Task: estimate the r2SCAN+rVV10 result for Fd-3m NdMg2(100) grown on Fm-3m KCl(100).
Answer: smallest cross-interface atomic separation 2.87 Å and interface dipole barrier 0.899 eV

Task: estimate the r2SCAN result for amorphous Al1O1.09N0.27 on GaN (remark: a learned potential made the glass).
Answer: insulator density 2.88 g/cm³ and ion-clamped dielectric constant of the insulator 2.95

Q: What does r2SCAN+rVV10 give for Pm-3m LaAlO3(100) on F-43m GaP(100), fit 2?
A: The work of interfacial separation is 1.48 J/m2, the smallest cross-interface atomic separation is 1.85 Å and the interface dipole barrier is -1.89 eV.

Q: What does r2SCAN give for Cd deposited on AlGaSb2(001)?
A: The interface energy per unit area is 0.438 J/m2.

Q: What does r2SCAN+rVV10 give for Ti2CN (R-3m)?
A: The work of adhesion to Zn(0001) (r2SCAN+rVV10) is 1.19 J/m2, the γ_int with Zn(0001) (r²SCAN+rVV10) is 1.30 J/m2 and the wetting ratio Wad/2γ with Zn(0001) (r²SCAN+rVV10) is 1.00.

Q: What does r2SCAN+rVV10 with HSE06 band edges give for P6_3mc MgTe(10-10) grown on R-3c Ga2O3(10-11)?
A: The valence band offset ΔEv (positive if lower in the substrate) is 3.20 eV and the conduction band offset ΔEc (positive if lower in the substrate) is 1.68 eV.

Task: estimate the r2SCAN+rVV10 with HSE06 band edges result for F-43m HoAuSn(110) grown on Fd-3m Ge(110) (remark: 4f levels left out).
Answer: valence band offset ΔEv (positive if lower in the substrate) -0.187 eV and conduction band offset ΔEc (positive if lower in the substrate) -0.818 eV

Task: estimate the dielectric-dependent PBE0 result for amorphous Nb0.7Si0.3O2.35 on 4H-SiC (remark: a learned potential made the glass).
Answer: calculated insulator band gap 5.71 eV

Task: estimate the r2SCAN+rVV10 with HSE06 band edges result for MoTeS/WSeTe bilayer (remark: unreliable, as it has next to no gap).
Answer: conduction band offset ΔEc (positive if lower in the bottom layer) -1.29 eV

Q: What does r2SCAN+rVV10 give for P-3m1 MgCl2(0001) on P63mc AlN(0001)A?
A: The smallest cross-interface atomic separation is 3.17 Å.

Q: What does r2SCAN+rVV10 with HSE06 band edges give for monolayer WSSe (S side down)/Td-MoTe2 (remark: this method failed a lab check: a barrier's change between two contacts, against spectra)?
A: The electron Schottky barrier is 0.717 eV and the hole Schottky barrier is 1.21 eV.

Q: What does r2SCAN+rVV10 give for Pm-3m LaCd(100) grown on F-43m ScPdSb(100), lattice match 2 (remark: this method failed a lab check: work of separation)?
A: The work of interfacial separation is 2.04 J/m2.

Task: estimate the HSE06 with spin–orbit coupling result for the interface of AlGaAs (31.25% Al) with InGaAs (25% In), (001) orientation, at the in-plane lattice constant of GaAs.
Answer: conduction band offset ΔEc (positive if lower in the first layer) -0.487 eV, valence band offset ΔEv (positive if lower in the second layer) -0.281 eV, calculated energy gap of the first layer 1.72 eV and calculated energy gap of the second layer 0.950 eV

Q: What does r2SCAN+rVV10 with HSE06 band edges give for R-3m CuInO2(11-20) with a P4_2/mnm MoO2(100) overlayer (remark: this method failed a lab check: a barrier's change between two metals on one substrate)?
A: The electron Schottky barrier is 0.662 eV and the hole Schottky barrier is 1.02 eV.

Task: estimate the r2SCAN+rVV10 with HSE06 band edges result for P-31c Ti6O(10-10) on P4/mmm K2PdCl4(001) (remark: this method failed a lab check: a barrier's change between two metals on one substrate).
Answer: electron Schottky barrier 0.190 eV and hole Schottky barrier 2.86 eV

Task: estimate the r2SCAN result for a Ti3Sn electrode on a-HfO2 (remark: a learned potential made the glass; this method failed a lab check: effective work function on HfO₂).
Answer: effective work function 3.60 eV

Q: What does r2SCAN+rVV10 give for P6_3/mmc TaS2(0001) grown on P6_3/mmc Al5C3N(0001)?
A: The smallest cross-interface atomic separation is 2.48 Å and the interface dipole barrier is 1.76 eV.

Q: What does r2SCAN give for Zn4SeS3 (P-43m)?
A: The enthalpy of formation is -0.9 eV atom⁻¹.

Q: What does r2SCAN+rVV10 with HSE06 band edges give for R-3c TeO3(01-12) on R-3 MgPdF6(01-12)?
A: The valence band offset ΔEv (positive if lower in the substrate) is 0.216 eV and the conduction band offset ΔEc (positive if lower in the substrate) is -0.874 eV.

Task: estimate the r2SCAN+rVV10 result for F-43m InAs(110) grown on Pm-3m KHgF3(110).
Answer: work of interfacial separation 1.24 J/m2, smallest cross-interface atomic separation 2.03 Å and interface dipole barrier -1.04 eV

Task: estimate the r2SCAN+rVV10 with HSE06 band edges result for C2/c Ta2O5(100) grown on P6_3/mmc WS2(0001).
Answer: valence band offset ΔEv (positive if lower in the substrate) -3.28 eV and conduction band offset ΔEc (positive if lower in the substrate) -0.0988 eV

Task: estimate the r2SCAN+rVV10 result for the TiAl-ended Ti3AlN(111) (antiperovskite type)/Pb(111) interface.
Answer: work of separation (WoS) 2.14 J/m2, W_adh (upper limit 2 × metal surface energy) 0.931 J/m2, contact angle 0 deg and film–substrate separation 2.37 Å

Task: estimate the r2SCAN+rVV10 with HSE06 band edges result for Cmc2_1 Si2N2O(010) with a R-3m PtCoO2(11-20) overlayer, lattice match 2 (remark: this method failed a lab check: a barrier's change between two metals on one substrate).
Answer: electron Schottky barrier 4.66 eV and hole Schottky barrier 1.99 eV

Task: estimate the r2SCAN+rVV10 with HSE06 band edges result for Pnma BaSi2O5(100) on P-3m1 Sm2O2S(0001) (remark: 4f levels left out).
Answer: valence band offset ΔEv (positive if lower in the substrate) -1.31 eV and conduction band offset ΔEc (positive if lower in the substrate) 1.44 eV

Q: What does r2SCAN+rVV10 with HSE06 band edges give for P-1 Nb2Se9(001) on I4/mcm Ba3TiS5(001)?
A: The valence band offset ΔEv (positive if lower in the substrate) is -0.379 eV and the conduction band offset ΔEc (positive if lower in the substrate) is -1.09 eV.

Q: What does r2SCAN+rVV10 give for Pnnm CuSe2(101) grown on Pna2_1 ZnCl2(010) (remark: this method failed a lab check: work of separation)?
A: The work of interfacial separation is 0.532 J/m2.

Q: What does r2SCAN+rVV10 with HSE06 band edges give for monolayer MoSi2N4/ZrTe2 (remark: this method failed a lab check: a barrier's change between two contacts, against spectra)?
A: The electron Schottky barrier is 1.36 eV and the hole Schottky barrier is 1.02 eV.

Task: estimate the r2SCAN result for Au deposited on Ga2AsP(001).
Answer: interface energy per unit area 0.522 J/m2

Q: What does HSE06 with spin–orbit coupling give for the interface of CdSe with CdMgSe (25% Cd), (001) orientation, at the in-plane lattice constant of Cd0.6875Mg0.3125Se?
A: The conduction band offset ΔEc (positive if lower in the first layer) is 0.907 eV, the valence band offset ΔEv (positive if lower in the second layer) is 0.514 eV, the calculated energy gap of the first layer is 1.38 eV and the calculated energy gap of the second layer is 2.80 eV.

Q: What does r2SCAN+rVV10 give for P4/nmm LaOF(100) on P-3m1 Cs2PtC2(10-10)?
A: The work of interfacial separation is 0.693 J/m2, the smallest cross-interface atomic separation is 2.80 Å and the interface dipole barrier is 1.40 eV.

Q: What does r2SCAN give for Zr4MoZn3 (P4/mmm)?
A: The shear modulus of elasticity is 46 GPa and the modulus of elasticity in tension is 121 GPa.

Task: estimate the r2SCAN+rVV10 result for Fm-3m KCl(100) grown on P6_3/mmc BN(0001).
Answer: work of interfacial separation 0.251 J/m2, smallest cross-interface atomic separation 3.37 Å and interface dipole barrier 0.167 eV